Calculated properties

Compound; Symmetry; Case; Theory; Work function [eV]; observed
(001) Ba3NiAu surface; C2/m, No. 12; outermost layer Au, subsurface Ba; r2SCAN+rVV10; 2.59; -
BaPtSn3; I4mm; (101) surface, ending in Sn over Pt; r2SCAN; 4.51; -
(0001) NdCuSi surface; P63/mmc, No. 194; outermost layer Nd, subsurface CuSi; r2SCAN; 3.29; -
(103) YFe2Si2 surface; I4/mmm, No. 139; outermost layer Fe, subsurface Si; r2SCAN; 3.90; -
(110) HoB12 surface; Fm-3m, No. 225; outermost layer 5 B, subsurface 5 B; r2SCAN; 5.26; HoB12 (phase not stated): work function 4.43 eV (compact sample, effective value at 1900 K, thermionic emission)
(101) Ba8As5Se surface; I-4, No. 82; outermost layer Ba, subsurface As, 2 Ba, As, Ba, As, Ba and As; r2SCAN+rVV10; 2.67; -
(100) Cr3C2 surface; Cmcm, No. 63; outermost layer Cr3C2, subsurface Cr3C2; r2SCAN; 4.35; -
(201) Pd5In3 surface; Pbam, No. 55; outermost layer Pd2In, subsurface PdIn; r2SCAN; 4.58; -
Ca4PdGa3; Pmm2; (001) surface, ending in Ca over Ga and Pd; r2SCAN; 2.41; -
Ba2PtZn2; C2/m; (100) surface, ending in Ba over Zn; r2SCAN; 2.36; -
(101) Co2ZnGa surface; I4/mmm, No. 139; outermost layer half a layer of Zn, subsurface Co; r2SCAN; 4.23; -
(10-11) Rh3PdIn4 surface; R-3m, No. 166; outermost layer half a layer of Pd, subsurface In; r2SCAN; 4.23; -
(010) ScAu3 surface; Pmmn, No. 59; outermost layer 2 Au, subsurface ScAu; r2SCAN; 5.05; -
(011) ordered Sr0.5Ca1.5Sn surface; Pmc21, No. 26; outermost layer Sr, subsurface CaSn; r2SCAN; 2.60; -
(110) TiW5 surface; Cmmm, No. 65; outermost layer Ti, subsurface W; r2SCAN; 3.61; -
(111) Th3In5 surface; Cmcm, No. 63; outermost layer Th, subsurface Th and 3 In; r2SCAN; 3.34; -
(100) Pd7Se2 surface; P21/c, No. 14; outermost layer Pd, subsurface Pd; r2SCAN; 4.86; -
(013) TaRuSe4 surface; Pmn21, No. 31; outermost layer Se, subsurface Se, Se, Ta (out of Ta2Se2), Se, Ru, Se, TaSe and Se; r2SCAN+rVV10; 5.63; -
Bi10Se3; R-3m; (0001) surface, ending in Se over Bi; r2SCAN+rVV10; 5.12; -
HfZrSbP; P63mc; (10-10) surface, ending in Sb (out of HfZrSb) over HfZr (out of HfZrSb) and 2 P; r2SCAN; 4.20; -
tolovkite (IrSbS); -; (110)-oriented surface, outermost layer S, subsurface Ir; r2SCAN; 4.54; -
HfRu3Ga2; P-3m1; (0001) surface, ending in half a plane of Ru over Ga; r2SCAN; 4.83; -
(001) LaIrGe3 surface; I4mm, No. 107; outermost layer half a layer of Ge, subsurface 2 Ge; r2SCAN; 4.91; -
Nd10Au3As8O10; I4/m; (101) surface, ending in Nd over As; r2SCAN; 3.73; -